Compound & System & Method & Remark & Result \\
\hline
bare rutile TiO2(110) & S atom (in SH; bonded to H, and to Ti of the surface; accepting an H bond from O) of the adsorbed product of the step H2S → SH* + H* (H2S dissociates at a bond to H), coverage 0.87 per nm² & PBEsol ΔSCF on r²SCAN+rVV10 geometries & not checked against measurements; the product may have lower forms & ΔBE(S 2p3/2) vs. gas-phase H$_2$S (reference S bonded to 2 H) -2.74 eV \\
GaAs(110) surface without adsorbates & neutral Se atom on As's site, cell cross-section 1.35 nm² parallel to the surface & RPBE//r²SCAN+rVV10 & r2SCAN+rVV10 missed its lab check; may include the trapping of the dopant's carrier & segregation energy from the 6th layer to the outermost layer, negative when segregation is favoured -0.79 eV; segregation energy from the sixth atomic layer to the second atomic layer, negative if favourable -0.39 eV; segregation energy from the sixth atomic layer to the third atomic layer, negative if favourable -0.25 eV; fourth-layer segregation energy, referenced to the sixth layer, negative if favourable -0.19 eV \\